DFT results

formula; space group; system; method; remark; result
La₃GeS₂; P3̄m1; Sb_Ge center, 1 in 4; optPBE-vdW; -; DOS within ~0.4 eV of E_F 0.515 states/eV per atom
Sc3GeTe2; Fddd; -; SevenNet-l3i5 (machine-learned potential); -; minimum optical phonon frequency ω_min at the Γ point (imaginary modes negative) 47.01 cm^-1
CdZn₃SnO₆; R3m; neutral Va_O center (next to 4 Zn), 33-atom cell, from the pure elements; LDA; doubtful: it includes the strain energy of another functional's geometry; formation enthalpy 2.74 eV
(100) MgNi₂Si₂ surface; I4/mmm; 7.6 Å film; r2SCAN; -; "average nearest-neighbor distance 2.339 Å; film thickness (nucleus to nucleus) 6.133 Å; minimum atomic pair distance r_min 2.220 Å"
La₂Co₃PtAs₄; P4̄m2; -; PBEsol; -; "length of lattice vector a 4.192 Å; cell length c 9.557 Å"
Cs₂ThCl₆; P3̄m1; neutral Clᵢ center, 27-atom cell; rev-vdW-DF2; -; "calculated width of the largest electronic gap close to E_F 4.219 eV; calculated HOMO-LUMO gap 0.000 eV"
Ca₂HfZrSb₄; P2/m; neutral Hf_Zr center, 32-atom cell, from the pure elements; HSE06; doubtful: it includes the strain energy of another functional's geometry; formation enthalpy 0.30 eV
Sb₁₂P₂Se₁₄Te₇; R3; far pair; HSEsol+SOC; -; "calculated width of the largest electronic gap close to E_F 0.445 eV; calculated HOMO-LUMO gap 0.445 eV"
Y₃Sc₂Al₂N₇; C2/m; -; HISS; -; "calculated width of the largest electronic gap close to E_F 1.582 eV; calculated HOMO-LUMO gap 1.582 eV"
Sn3PtS5Se3; Pm; P substituting for S (site 1 of 5), 1 in 10; HSE06+D3(BJ); doubtful: the moment doesn't fit the electron count, so bands are partly filled on this k-mesh; "calculated width of the largest electronic gap close to E_F 0.471 eV; calculated HOMO-LUMO gap 0.000 eV; net magnetic moment of the simulation cell (spin only) 0.750 μB; highest spin moment of any atom 0.311 μB"
Ga4PAs2Sb; P-42m; neutral O interstitial, 32-atom cell, from the pure elements; r2SCAN; -; formation enthalpy -1.71 eV
(010) Sr₃Au₄Al₂ surface; C2/m; 9.1 Å film; HSE06; -; workfunction 3.17 eV
Ta₄Ga₂N; Pbam; neutral Va_Ta center (15-fold site), 28-atom cell; r2SCAN; -; DOS within ~0.4 eV of E_F 0.393 states/eV per atom
Ga5Al2Sb7; I-4m2; -; PBEsol; -; bulk modulus K 52 GPa
(100) La₂ScTe₂S₂ surface; I4/mmm; 9.5 Å film; r2SCAN; -; surface energy 0.51 J/m2
Sr2Zn3O5; -; (010) film, about 8 Å thick (on the ordered crystal's own axes), with Mg for the outermost Zn; sX-LDA; -; ionization energy 5.51 eV